Calculated properties

* ordered W$_{0.5}$Mo$_{0.5}$N [P3m1, no. 156]: PBE unit-cell edge length a 2.861 angstrom, unit cell dimension c 11.52 angstrom, theoretical density 12.52 g cm⁻³, average nearest-neighbor distance 2.164 angstrom
* CdMnO$_{2}$ [R-3m, no. 166], biaxial ε$_{∥}$ = -1.2%, (0001) plane: AM05 magnetization M 1.24 Bohr magnetons per atom